Calculated properties

[transition-state theory on optB88-vdW//r2SCAN+rVV10] bare Ru(0001), (cyclopentadienyl)tris(dimethylamido)hafnium adsorbed on a full inhibitor layer of butylamine (bound by BuNH2 → C4H10N* + ½ H2; 2.5 per nm²), less one molecule per cell,, 1.57 nm² cell (remark: not checked against measurements; with estimated vibrations): Arrhenius activation energy of molecular desorption (250 °C) = 1.93 eV, log10 of the rate constant of molecular desorption in s⁻¹ (150 °C) = 0.9, log10 of the rate constant of molecular desorption in s⁻¹ (250 °C) = 5.3, log10 of the rate constant of molecular desorption in s⁻¹ (350 °C) = 8.2
[rev-vdW-DF2] solid molybdenum formation via MoCl5(g) + 5/2 HCOOH(g) → Mo(s) + 5/2 CO2(g) + 5 HCl(g) (remark: this method missed its lab check, putting depositions too far uphill): electronic reaction energy = 0.71 eV, reaction free energy with each gas at 1 bar (200 °C) = -2.08 eV, reaction free energy with each gas at 1 bar (300 °C) = -2.57 eV, reaction free energy with each gas at 1 bar (400 °C) = -3.05 eV
[r2SCAN+rVV10] clean TiN(100) surface, RuO4 adsorbed on a full inhibitor layer of butylamine (bound by BuNH2 → C4H10N* + ½ H2; 5.6 per nm²), slab cell with a surface area of 1.78 nm² (remark: not checked against measurements): molecular adsorption energy (negative if bound) = -2.78 eV
[transition-state theory on ωB97M-V//r2SCAN+rVV10] amorphous HfO2 film surface with an areal OH density of 6.7/nm², reaction [I]* + HfCp(NMe2)3 → NMe2* + [I]Hf(C5H5)(NMe2)2 (HfCp(NMe2)3 = (cyclopentadienyl)tris(dimethylamido)hafnium) at a full inhibitor layer of iodoethane (bound by EtI → C2H5* + I*; 1.7 per nm²), less one molecule per cell,, A = 1.19 nm², P = 10 Pa (remark: not checked against measurements; one patch of a glass that a learned potential made; with estimated vibrations): log10 of the rate constant of the reaction from the adsorbed state in s⁻¹ (250 °C) = -5.1
[r2SCAN on r2SCAN+rVV10 geometries] free-standing (101) slab of tetragonal (P42/nmc) HfO2 with 6 cation layers, indexed on a 3.6 × 3.6 × 5.2 Å cell, bare, doped with 1 La for Hf and 1 interstitial H per 45 Å² cell, dopants in the second cation layer (remark: not checked against measurements; the doped film is only metastable): solution energy (taking up hexagonal La2O3 and H2O and giving off monoclinic HfO2) = -0.250 eV per La, change on doping in the vacuum-level step (face near the dopants minus far face) = 0.09 eV
[HSE06 (relaxed in HSE06)] interstitial O in amorphous In-Zn-O with an In/Zn atomic ratio of 1/5, at a site where it rests at charge 0 as a peroxide ion, with O bonded to Zn at 1.99 Å, Zn at 2.01 Å, Zn at 2.30 Å, and O bonded to Zn at 1.96 Å, Zn at 2.05 Å, Fermi level at the conduction band minimum, against ½O2 (remark: a learned potential made the glass; not checked against measurements, and a related check on crystals missed; one site in one model): formation energy (charge 0) = 0.85 eV, formation energy (charge -1) = 0.90 eV, formation energy (charge -2) = 0.10 eV
[HSE06 on r2SCAN+rVV10 geometries] rutile-based superlattice of TiO2 and ZrO2 layered parallel to the (110) plane, 2 cation layers alternating with 1, no applied stress, P-1 space group (remark: not checked against measurements; the rutile cell can't hold a distortion that may lower it): calculated band gap = 3.8 eV
[r2SCAN on HSE06 geometries] α-Al2O3 [R-3c], N interstitial defect, charge 0, spin 1/2, about C1 symmetry, nucleus: Al with 5 O at 1.80 to 2.00 Å and 1 N at 2.04 Å, 2.04 Å from the atom with the most spin (remark: the isotropic part lacks core polarization): isotropic ²⁷Al hyperfine coupling a = 47.6 MHz, axial ²⁷Al hyperfine coupling b (A∥ = a + 2b) = 6.89 MHz
[RPBE//rev-vdW-DF2] formation of surface-bound ethylcyclopentadienyl and SiH2 from adsorbed cyclo[C(CH2CH3)(SiH2)CHCHCHCH] on the Si termination of CoSi2(111) (remark: not checked against measurements): reaction energy (each species adsorbed separately) = -0.41 eV
[r2SCAN+rVV10] Pbcn ZrO2 (101) slab in vacuum (5 cation layers), hkl relative to a 5.0 Å × 5.6 Å × 5.2 Å cell, unpassivated (remark: not checked against measurements; the Pbcn crystal isn't quite a minimum; the film left that phase as it relaxed, and what it became depends on the search): effective coordination number in cation layer 1 (counted from the face with the higher vacuum level) = 5.6, effective coordination number in cation layer 2 (counted from the face with the higher vacuum level) = 6.0, effective coordination number in cation layer 3 (counted from the face with the higher vacuum level) = 6.3, effective coordination number in cation layer 4 (counted from the face with the higher vacuum level) = 6.5, effective coordination number in cation layer 5 (counted from the face with the higher vacuum level) = 5.7
[r2SCAN+rVV10] MgCl2(10-14) facet, reaction Mg* + NMe3(g) → Mg(NMe3)* at a top Mg atom (originally bonded to 5 Cl), A = 1.56 nm² per surface cell (remark: not checked against measurements): reaction energy of the ligand's uptake = -1.13 eV
[r2SCAN+rVV10 on rev-vdW-DF2 geometries] bare Au(111) substrate, ordered monolayer of the carboxylic acid C9H18O2 (R-COOH → RCOO* + ½ H2, R = octyl) (remark: not checked against measurements; without the herringbone reconstruction; a small difference, which magnifies errors): reaction energy per added molecule (on going from 3.92 to 4.58 per nm², negative if favourable) = -0.6 eV, reaction energy per added molecule (on going from 4.58 to 5.49 per nm², negative if favourable) = -1.0 eV
[ωB97M-V//ωB97X-D3(BJ)] gaseous MoOCl(NMe2), name: chloro(dimethylamido)oxomolybdenum (remark: a ground state's spin is unsure): ground-state spin multiplicity = 3
[HSE06 on r2SCAN geometries] low-density non-crystalline InGaZnO4 (mass density 5.53 g/cm³), O atom (neighbours Ga at 1.82 Å (which has 4 O), In at 2.04 Å (5 O), In at 2.26 Å (4 O); 3.21 Å from the defect) at an O vacancy (charge 0; the missing O was bonded to 2 In and 1 Ga; nearest metals In at 1.9 Å, In at 2.0 Å, Ga at 2.9 Å, Zn at 3.9 Å and Zn at 4.0 Å) (remark: such values missed their lab check; a learned potential made the glass): quadrupole coupling C_Q of ¹⁷O = 4.59 MHz, field-gradient asymmetry η = 0.30
[r2SCAN+rVV10 on rev-vdW-DF2 geometries] bare Cu(111) substrate, ordered monolayer of the phosphonic acid C4H11O3P (R-PO(OH)2 → RPO3H* + ½ H2, R = butyl), packing density 4.55 molecules/nm², 1 per supercell (remark: this kind of calculation missed its lab check; such changes were mostly too negative): change in work function on coating = -1.21 eV
[r2SCAN-D4/SMD//B3LYP-D4] HF2⁻-mediated Ge–O cleavage of Ge(OH)3-OSi(OH)3, a cluster model of oxidized SiGe, in aqueous solution, microsolvated by 3 extra waters, 1 mol/L etchant, associative route (remark: this method missed its lab check): Gibbs energy of the reactant complex relative to the separated reactants (25 °C) = -16.5 kJ/mol, Gibbs energy of the first transition state relative to the separated reactants (Ge-F forms, 25 °C) = 4.1 kJ/mol, Gibbs energy of the intermediate relative to the separated reactants (adduct, 25 °C) = -14.3 kJ/mol, Gibbs energy of the second transition state relative to the separated reactants (Ge-O breaks and H transfer, 25 °C) = 3.3 kJ/mol, Gibbs energy of the product complex relative to the separated reactants (25 °C) = -32.3 kJ/mol
[r2SCAN+rVV10 + spin-orbit coupling] freestanding 2H-phase WSe2 monolayer with one Se atom replaced by C under 2% in-plane biaxial compression (remark: such values missed their lab check): transition level above valence band (0/-1) = 0.79 eV, transition level below conduction band (0/-1) = 0.63 eV, transition level relative to the vacuum level (0/-1) = -4.24 eV, transition level above valence band (-1/-2) = 1.95 eV, transition level below conduction band (-1/-2) = -0.53 eV, transition level relative to the vacuum level (-1/-2) = -3.08 eV
[RPBE on r2SCAN geometries] TiSi2 [Fddd], W diffusion by exchange with a vacancy, Ti-site substitutional–vacancy pair, vacancy also on the Ti site, a shortest and c longest axis (remark: the same calculation in r2SCAN missed its lab check): activation energy of diffusion at a fixed vacancy concentration = 5.07 eV
[ωB97M-V/C-PCM//B3LYP-D4] Si-N cleavage reaction in silicon nitride wet etching by aqueous OH⁻ (model cluster Si(NH2)F2-NH2), microsolvated by 3 extra waters, 1 mol/L etchant, associative route (remark: this method missed its lab check): Gibbs energy of the product complex relative to the separated reactants (25 °C) = -82.7 kJ/mol
[GGA-PBEsol] NiAl [Pm-3m], Zr atom occupying a Ni lattice site (remark: not checked against measurements; may not be converged with the cell's size): formation energy relative to that of Zr's most stable site (extreme Ni-rich limit, where a native defect costs no energy) = 2.86 eV, formation energy relative to that of Zr's most stable site (extreme Al-rich limit, where a native defect costs no energy) = 0.87 eV, formation energy relative to that of Zr's most stable site (chemical potentials midway between their two extremes) = 1.87 eV
[r²SCAN] amorphous oxide with a metal composition of In:Ga:Zn = 5:1:6, Zn atom (neighbours O at 1.86, 1.95 and 1.98 Å; H at 1.75 Å; nearest metal Zn at 2.60 Å; 1.75 Å from the defect) at an O vacancy holding one H (charge 0; as H on metal; the missing O was bonded to 2 In and 2 Zn; nearest metals Zn at 1.9 Å, Zn at 2.1 Å, In at 2.1 Å, In at 2.3 Å and In at 3.7 Å) (remark: a learned potential made the glass; this form is never the stable one in HSE06): net s spin on the atom (in its PAW sphere) = 0.001 electrons, net p spin on the atom (in its PAW sphere) = 0.019 electrons, net d spin on the atom (in its PAW sphere) = 0.025 electrons
[rev-vdW-DF2] reaction 3/13 Al3Ti(s) + Ti(CH3)Cl3(g) → 9/13 AlCl3(s) + TiC(s) + 3/13 TiCl4(g) + 3/2 H2(g) (remark: this method missed its lab check, putting depositions too far uphill): electronic reaction energy = -1.64 eV, reaction free energy with each gas at 1 bar (200 °C) = -1.83 eV, reaction free energy with each gas at 1 bar (300 °C) = -1.82 eV, reaction free energy with each gas at 1 bar (400 °C) = -1.82 eV
[r2SCAN ΔSCF on r2SCAN+rVV10 geometries] Si(100)-(2×1), with one OH and one H on each dimer, and every OH on the same side of the row, N atom (in a molecule with no bond to the surface; bonded to 2 H and C; accepting an H bond from O, donating an H bond to O) of intact adsorbed aniline, coverage 0.85 per nm² (remark: not checked against measurements): core-level N 1s binding-energy shift (relative to N bonded to 2 H and C in gaseous aniline) = -0.93 eV, initial-state part of the N 1s shift (relative to N bonded to 2 H and C in gaseous aniline) = 0.43 eV, final-state (screening) part of the N 1s shift (relative to N bonded to 2 H and C in gaseous aniline) = -1.36 eV
[r2SCAN+rVV10 + spin-orbit coupling] Nb on Mo's site beside a vacancy of Te in free-standing monolayer 2H-MoTe2 (remark: such values missed their lab check): transition level above valence band (0/-1) = 0.31 eV, transition level below conduction band (0/-1) = 0.73 eV, transition level relative to the vacuum level (0/-1) = -4.64 eV, transition level above valence band (-1/-2) = 1.56 eV, transition level below conduction band (-1/-2) = -0.52 eV, transition level relative to the vacuum level (-1/-2) = -3.39 eV